DFT results

compound, symmetry, system, functional, result
Mo3TiS4Se4, "P3m1, #156", -, r²SCAN+D3(BJ), a-axis lattice constant 3.272 Å; unit cell dimension c 25.21 Å
Mo4W5Ta, "P4/mmm, #123", "(110) surface, 6.7 Å film", DFT-r2SCAN, mean nearest-neighbor separation 2.674 Å; vertical distance between the film's topmost and bottommost nuclei 4.583 Å; minimum interatomic distance 2.644 Å